First-principles data

orthorhombic In2Ga6AsPSb6 (space group Imm2) | DFT (LDA) (remark: doubtful: it includes the strain energy of another functional's geometry) | energy of mixing from InGa3PSb3 and InGa3AsSb3 in the Amm2 structure 0.168 meV/atom
K2Pt (space group Fm-3m) | MVS | computed widest gap near the Fermi level 1.507 eV | computed gap between filled and empty levels 1.507 eV
tetragonal LaRhAgGa2 (space group P4/nmm), (1 0 0)-oriented surface, t_film = 4.3 Å | DFT-PBEsol | work function 3.82 eV
hexagonal TiPtAl (space group P6_3/mmc), neutral point defect V_{Ti}, calculated in a cell of 36 atoms | OFR2 | density of states within about 0.4 eV of the Fermi level 0.726 states/eV per atom
orthorhombic Nb2RhAu2 (space group Immm), neutral point defect Nb_{Rh}, calculated in a cell of 35 atoms | DFT-r2SCAN | mean outward shift of the defect site's first shell of neighbours 0.056 Å | largest shift of a host atom 0.074 Å
orthorhombic V6CrOs3Ru2 (space group Immm) | DFT-r2SCAN | formation energy -0.33 eV per atom
V15W (space group Cmmm), Ti substituting for V (site 4 of 7), 3.33% Ti | DFT-HSE06 | density of states within about 0.4 eV of the Fermi level 1.021 states/eV per atom
TiSnPt2Se8 (space group Cm), sheet, 2 layers | HSE06+D3 | cleavage energy 0.25 J/m²
monoclinic Ru5PdGa6 (space group C2/m), point defect Zn_{Ga} (next to 6 Ga, 1 Pd and 7 Ru), 1/12 substitution | DFT-HSE06 | substitution energy 0.99 eV
cubic V6IrAu (space group Pm-3) | PET-OMat-S (machine-learned potential) | formation energy -0.28 eV per atom
Rb2KRhCl6 (space group P-3m1), (11-20) surface, 10.5 Å film | vdW-DF-cx | electron affinity 4.09 eV
orthorhombic ScTaN2O (space group Ima2) | MACE-MPA-0 (machine-learned potential) (remark: doubtful) | formation energy -1.93 eV per atom
Co8N (space group Fm-3m), (111) surface, 16.4 Å film | HISS (remark: doubtful: the run may have ended in a false, metastable or unconverged electronic or spin state) | largest spin moment on one atom 2.195 μB
tetragonal PdCuSn (space group I4/mmm), neutral point defect Sn_{Cu}, calculated in a cell of 30 atoms | HSE12s | density of states within about 0.4 eV of the Fermi level 0.258 states/eV per atom
hexagonal CaLaRh4In2 (space group P-6m2), (11-20)-oriented surface, t_film = 4.5 Å | DFT-r2SCAN | surface energy 1.10 J/m²
orthorhombic SrMg5In2 (space group Immm), point defect Sn_{In}, 1/6 substitution | BEEF-vdW | density of states within about 0.4 eV of the Fermi level 0.393 states/eV per atom